Within r²SCAN ΔSCF on r²SCAN+rVV10 geometries, a C atom (bonded to 2 H, C and S) of intact adsorbed HexSH on bare (110)-oriented molybdenum surface (areal coverage of 0.89 per square nanometer) (remark: its lab check passed, but had no case like this; at best metastable, as a reacted form is lower) is found to have a core-level C 1s binding energy (from the Fermi level, calibrated to one measured line) of 285.18 eV.
Within rev-vdW-DF2//r²SCAN+rVV10, the reaction O-H* + Ru(tmm)(CO)3 → O-Ru(CO)3(tmm·H)* (Ru(tmm)(CO)3 = tricarbonyl(trimethylenemethane)ruthenium) at a full inhibitor layer of butanoic acid (bound by nPrCOOH + OH* → C4H7O2* + H2O; 3.4 per nm²) on amorphous SiO2 with 4.1 OH per nm² (1.45 nm² cell) (remark: not checked against measurements; an unconfirmed saddle; one patch of a glass that a learned potential made; the slab has a lower form) is found to have a transition-state energy (relative to the separated reactants) of 1.35 eV, an activation barrier (from the adsorbed state) of 1.98 eV and a shift of the transition-state energy by the inhibitor (inhibited less uninhibited surface, each at its best site) of 1.11 eV.
wurtzite AlN doped with 25% Nd on the cation sites (zero pressure, one Al36Nd12N48 SQS, single-domain state) was studied in HSE06 (remark: not checked against measurements), where its piezoelectric constant e33 equals 1.43 C/m², its piezoelectric constant e31 equals -0.71 C/m², its piezoelectric constant e15 equals -0.53 C/m² and its piezoelectric constant e31,f of a clamped film equals -1.27 C/m².
Within r²SCAN+rVV10, a surface Hf atom (bonded to 4 O, and to O of the adsorbate; 0.8 Å below the adsorbate-free surface's top heavy atom) beside reacted MeOH (split into CH3O (on Hf) and H (on O)) on bare m-HfO2(001) surface (areal coverage of 0.95 per square nanometer) (remark: the surface is metastable, as it has a lower form; other products may be lower) is found to have a shortest bond length Hf-O of 1.93 Å, a longest bond length Hf-O of 2.25 Å and a bond length Hf-O (to the adsorbate) of 1.95 Å.
Within r²SCAN-D4//ωB97X-D3(BJ), gaseous Sb(SiMe3)2 (name: bis(trimethylsilyl)antimony) (remark: not checked against measurements; a ground state's spin is unsure) is found to have an adiabatic ionization energy of 7.15 eV.
cobalt (0001) substrate carrying an adsorbed layer of atomic boron (surface cell area 0.85 nm²) was studied in rev-vdW-DF2 (remark: lies above a mixture of thinner and denser layers in rev-vdW-DF2), where its work function (4.7 per nm²) equals 5.41 eV, its mean Bader charge per adsorbate (4.7 per nm²) equals -0.11 e, its work function (7.1 per nm²) equals 5.45 eV and its mean Bader charge per adsorbate (7.1 per nm²) equals -0.12 e.
B_Si at the Σ3 (112)[1-10] STGB in fluorite-structured CoSi2 (one segregated atom for every 1.04 nm² of boundary) was studied in PBEsol (remark: not checked against measurements; the fracture surfaces are metastable), where its Rice-Wang change in the work of separation per solute atom (negative if embrittling) (solute at its most stable site on either fracture surface) equals -0.34 eV.
Within r²SCAN ΔSCF on r²SCAN+rVV10 geometries, an N atom (in C4H12N2Ti; bonded to 2 C and Ti, and to Ru of the surface) of the adsorbed product of the step Ti(NMe2)3* → Ti(NMe2)2* + NMe2* (earlier: Ti(NMe2)4 dissociates at its bond to NMe2) on bare Ru(0001) (coverage 0.99 per nm²) (remark: not checked against measurements; the product may have lower forms) is found to have a core-level N 1s binding-energy shift (relative to N bonded to 2 C and Ti in gaseous Ti(NMe2)4, after adding the adsorbate-free surface's work function) of 0.56 eV, an initial-state part of the N 1s shift (relative to N bonded to 2 C and Ti in gaseous Ti(NMe2)4, after adding the adsorbate-free surface's work function) of 2.72 eV and a final-state (screening) part of the N 1s shift (relative to N bonded to 2 C and Ti in gaseous Ti(NMe2)4, after adding the adsorbate-free surface's work function) of -2.16 eV.
the reaction AlF3* → AlF2* + F* on Al/Ni-terminated NiAl(110) was studied in r²SCAN+rVV10//rev-vdW-DF2 (remark: this method puts whole depositions too far uphill), where its reaction energy (each species adsorbed separately) equals 0.81 eV.
Within r2SCAN, a Zn atom (bonded to 4 O; to 5 O without the defect; 2.30 Å from the defect) at an O vacancy holding two H (charge +2; as one H on metal and a hydroxyl; the missing O was bonded to 2 Ga and 1 Zn; nearest metals Ga at 1.8 Å, Ga at 1.9 Å, Zn at 2.3 Å, Zn at 2.7 Å and Zn at 3.6 Å) in amorphous Ga-Zn oxide (Ga:Zn = 1:2) (remark: not checked against measurements; a learned potential made the glass; without the cell's charged background, about 0.2 eV higher per unit of positive charge; with the core hole its sign may differ) is found to have an initial-state Zn 1s binding-energy shift (relative to its element's mean in the defect-free film) of 1.03 eV and an initial-state Zn 1s binding-energy shift (relative to the same atom without the defect) of 1.03 eV.
a free-standing (101) film of 5 cation layers cut from tetragonal (P42/nmc) Hf0.5Zr0.5O2 (indexed on a 3.6 × 3.6 × 5.2 Å cell, Hf and Zr in alternate planes, in-plane lattice relaxed, with areas as cut, bare) was studied in r²SCAN+rVV10 (remark: not checked against measurements), where its mean bond length of O bound to 3 cations (at the face with the lower vacuum level) equals 2.18 Å, its mean Bader charge of O bound to 3 cations (at the face with the lower vacuum level) equals -1.34 e, its mean bond length of O bound to 4 cations (at the face with the lower vacuum level) equals 2.18 Å and its mean Bader charge of O bound to 4 cations (at the face with the lower vacuum level) equals -1.34 e.
(111) cleavage with Ag replacing Cu atoms at the fracture plane in Cu (Fm-3m) (silver sheet concentration 4.52/nm², equivalent to 1 in every 4 primitive planar cells, neutral supercell, split at an interlayer distance of 2.06 Å) was studied in r2SCAN (remark: this method missed its lab check), where its change in the relaxed work of separation per Ag atom (its segregation energy from the crystal to the new surface, negative if it embrittles) equals -0.57 eV and its relative change in the relaxed work of separation (from the pure crystal's) equals -13.1 %.
Within r²SCAN-D4//ωB97X-D3(BJ), the gas-phase dissociative ionization e⁻ + BCl2(OiPr) → BCl2⁺ + OiPr + 2 e⁻ (remark: not checked against measurements) is found to have a thermochemical threshold energy at 0 K of 13.02 eV.
an adatom of Li on free-standing monolayer InSe was studied in r²SCAN+rVV10+SOC (remark: depends on the cell's size; such values missed their lab check), where its transition level above valence band (0/-1) equals 2.29 eV, its transition level below conduction band (0/-1) equals -0.25 eV and its transition level relative to the vacuum level (0/-1) equals -3.95 eV.
A vacancy on the O sublattice of monoclinic ZrO2 (P21/c) (fourfold-coordinated O site, +2 charge state, free-carrier scattering neglected, directionally averaged) was studied in r²SCAN + T-matrix and Boltzmann transport (remark: this method missed its lab check on dopants that give free carriers; the defect's scattering is probably a little low; the host's anharmonic force constants fit less well than usual; a lower structure may have been missed; this charge state may not be the stable one), where its threshold defect concentration (lowering the lattice thermal conductivity at 300 K by 10%) equals 5.2e+19 cm⁻³ and its threshold defect concentration (lowering the lattice thermal conductivity at 300 K by 50%) equals 8.8e+20 cm⁻³.
Within r²SCAN+rVV10, the hexagonal 4H polymorph of CdTiO3 (cell relaxed at zero pressure) (remark: not checked against measurements; the 4H hexagonal cell's phonons weren't tested) is found to have an energy relative to the perovskite phase of 315.4 meV per formula unit.
hexagonal GaN (P63mc) in which S substitutes for 2.08% of the N (dopant concentration 9.2×10²⁰ cm⁻³) (periodic neutral impurities, r2SCAN lattice of the undoped host, spin-orbit coupling neglected) was studied in r2SCAN (remark: not checked against measurements), where its Fermi level above the conduction band edge (undoped host with as many electrons in jellium) equals 1.177 eV.
Within r²SCAN + a Boltzmann size-effect model, L10 GaTi (P4/mmm) ((100)-oriented single crystal, current in the (100) plane at 90° to [010], completely diffuse boundary scattering at the surfaces) (remark: not checked against measurements; its bulk resistivity comes from a calculation that missed its lab check) is found to have a square-wire resistivity at 295 K (5 nm wide) of 52.0 μΩ cm, a square-wire resistivity at 295 K (10 nm wide) of 38.5 μΩ cm and a square-wire resistivity at 295 K (20 nm wide) of 31.4 μΩ cm.
Within TASK, a Si dangling bond (backed by two Ge and one Si) near the interface of HfO2/SiO2 on Si0.75Ge0.25(001) strained to Si (0.6 Å into the Si0.75Ge0.25 from interface 4, the lower (001) face of Si0.75Ge0.25 against SiO2) (remark: one site in one model; the same calculation in HSE06 failed its lab check on Si and SiC) is found to have an effective correlation energy U (charge 0) of 0.87 eV.
Within PBEsol ΔSCF on r²SCAN+rVV10 geometries, a surface N atom (bonded to H and Si, and to Hf of the adsorbate; level with the adsorbate-free surface's top heavy atom) beside the adsorbed product of the step N-H* + Hf(NEtMe)4 → N-Hf(NEtMe)3* + HNEtMe on Si(100)-(2×1), with one NH2 and one H on each dimer, and every NH2 on the same side of the row (coverage 0.85 per nm²) (remark: its lab check passed, but had no case like this; the product may have lower forms) is found to have a core-level N 1s binding energy (from the vacuum level of the adsorbate-free surface, calibrated to one measured line) of 400.96 eV.
Within scalar-relativistic MP2, an isolated Ar⁰–Ta⁰ atom pair (lowest state found, referenced to the free atoms) (remark: not checked against measurements; lacks spin-orbit coupling, which matters here) is found to have an interaction energy (2.8 Å apart) of 0.229 eV, an interaction energy (3 Å apart) of 0.135 eV, an interaction energy (3.25 Å apart) of 0.058 eV and an interaction energy (3.5 Å apart) of 0.012 eV.
Within HISS, Fe incorporated on the Si sublattice (FeSi) in beta-Si3N4 (N↑ − N↓ equivalent to 4 μB at q = 0 and 5 μB at q = -1) (remark: the spin is unsure; may be a broken-symmetry spin state) is found to have a mass-weighted displacement ΔQ between the charge states (0/-1) of 1.09 amu^½ Å and a largest displacement of an atom between the charge states (0/-1) of 0.10 Å.
Within CCSD(T)//ωB97X-D3(BJ), I atom loss from gaseous SiH3I to form SiH3 (remark: not checked against measurements) is found to have a bond dissociation energy at 0 K of 3.07 eV.
Within r2SCAN, La-doped polar orthorhombic ZrO2 (Pca2₁) with La on 12.5% of cation sites and charge-compensating vacancies on 3.12% of O sites ((111) film, 0% biaxial strain, Zr28La4O62 SQS cell, single domain, axis 1 = long axis, axis 3 ∥ P (fluorite reference)) (remark: not checked against measurements; the polar phase is strongly distorted) is found to have a piezoelectric constant e33 of -0.45 C/m², a piezoelectric constant e31 of -0.54 C/m², a piezoelectric constant e32 of -0.75 C/m², a piezoelectric constant e15 of 0.05 C/m² and a piezoelectric constant e24 of 0.72 C/m².
Within transition-state theory on r²SCAN-D4//PBE0-D3(BJ), the gas-phase reaction ZnH(nPr) → ZnH2 + propene (remark: not checked against measurements) is found to have a log10 of the high-pressure rate constant in s⁻¹ (200 °C) of -4.7, a log10 of the high-pressure rate constant in s⁻¹ (300 °C) of -1.5 and a log10 of the high-pressure rate constant in s⁻¹ (400 °C) of 0.7.
Al,Nb-codoped polar orthorhombic HfO2 (Pca2₁) with 6.25% Al and 6.25% Nb on the cation sites (σ = 0, Hf28Al2Nb2O64 SQS (one configuration), homogeneous P reversal through Pbcm, O anions traversing the metal planes) was studied in HSE06 on r²SCAN+rVV10 geometries, where its computed band gap (at the transition state) equals 4.73 eV.
an isolated pair of neutral Br and La atoms (lowest electronic state found) was studied in scalar-relativistic r²SCAN, where its energy of the next electron configuration found above the lowest (0.35 Å apart) equals 0.12 eV, its energy of the next electron configuration found above the lowest (0.45 Å apart) equals 0.14 eV, its energy of the next electron configuration found above the lowest (0.5 Å apart) equals 0.75 eV, its energy of the next electron configuration found above the lowest (0.7 Å apart) equals 0.40 eV, its energy of the next electron configuration found above the lowest (1 Å apart) equals 0.56 eV and its energy of the next electron configuration found above the lowest (1.1 Å apart) equals 0.12 eV.
Within HSE06, regular Ga-O bond near the a-Al2O3/a-In3GaZn2O8 interface (0.4 Å into the amorphous Al2O3 from interface 1, total charge 0, reaction: Ga-O + HF → Ga-F + H-O) (remark: one path at one site in one model; an end point may not be fully relaxed; not checked against measurements) is found to have an energy of the initial state relative to the neutral site alone and HF in the gas of 0.26 eV, an energy of the transition state relative to the neutral site alone and HF in the gas of 0.46 eV and an energy of the final state relative to the neutral site alone and HF in the gas of 0.40 eV.
gaseous CoCl2(SMe2) (name: dichloro(dimethyl sulfide)cobalt) was studied in ωB97M-V//ωB97X-D3(BJ) (remark: a ground state's spin is unsure), where its change in the cation's energy on relaxing from the neutral's geometry equals -0.25 eV.
A surface Al atom (bonded to 4 O, and to O of the adsorbate; 3.2 Å below the adsorbate-free surface's top heavy atom; one of 2 alike) beside reacted MeCHO (bonded to the surface, from which H2O came loose) on amorphous Al2O3 with 7.2 OH per nm² (coverage 0.90 per nm²) was studied in PBEsol ΔSCF on r²SCAN+rVV10 geometries (remark: one small patch, and a learned potential made the glass; the surface is metastable, as it has a lower form; other products may be lower), where its core-level Al 2p3/2 binding-energy shift (relative to the substrate's own line) equals 0.53 eV.
the gas-phase dissociative electron attachment e⁻ + Sn(OMe)4 → Sn(OMe)3⁻ + OCH3 was studied in ωB97M-V//ωB97X-D3(BJ) (remark: not checked against measurements), where its thermochemical threshold energy at 0 K equals -0.08 eV.
Within HSE06, La_W in free-standing monolayer 2H-WS2 (remark: such sites, shapes and spins missed their lab check) is found to have a distance from the La atom to its nearest neighbour, S (charge +1) of 2.65 Å, a Bader charge of the La atom (charge +1) of 1.67 e, a distance from the La atom to its nearest neighbour, S (charge 0) of 2.68 Å, a Bader charge of the La atom (charge 0) of 1.63 e, a distance from the La atom to its nearest neighbour, S (charge -1) of 2.70 Å and a Bader charge of the La atom (charge -1) of 1.61 e.